First-principles data

| crystal | space group | system | functional | remark | result |
|---|---|---|---|---|---|
| beta-Y(BH4)3 | - | self-trapped hole polaron | r2SCAN meta-GGA | - | trapping energy 0.84 eV; level above valence band 2.90 eV; distortion energy 2.06 eV; hopping barrier 0.17 eV |
| anatase (TiO2) | - | defect pair of Y substituting for Ti and F substituting for O | r2SCAN meta-GGA | - | lowest energy found relative to the nearest pair (charge 0, 3.87 Å apart) 0.46 eV; lowest energy found relative to the nearest pair (charge 0, 4.24 Å apart) 0.44 eV; lowest energy found relative to the nearest pair (charge 0, 4.27 Å apart) 0.13 eV |
| SiP2O7 | P6_3/m, no. 176 | Nb substituting for Si | r2SCAN with HSE06 band edges | further charges may be stable | emission width at 300 K (electron capture at charge +1) 0.82 eV |
| As2Se3 | C2/m, no. 12 | As-on-Se antisite defect, Wyckoff site 4i, x = 0.27, y = 0, z = 0.33 | r2SCAN+rVV10 with HSE06 band edges | further charges may be stable | transition level above valence band (+1/-1) 0.20 eV; transition level below conduction band (+1/-1) 0.86 eV |